Calculated properties

[r²SCAN] Nb14WSb (Cmmm, no. 65): width of hyperbolic range = 0.00 eV, mean interband ε2 from 800 to 2500 nm = 58
[r²SCAN] Ba4N12Te (R-3, no. 148): width of hyperbolic range = 0.00 eV, mean interband ε2 from 800 to 2500 nm = 11
[r²SCAN] Sc3Pd4Ga (P4/mmm): width of hyperbolic range = 0.00 eV, mean interband ε2 from 800 to 2500 nm = 32
[r²SCAN] CaPdGa11 (C2/m, no. 12): width of hyperbolic range = 0.00 eV, mean interband ε2 from 800 to 2500 nm = 91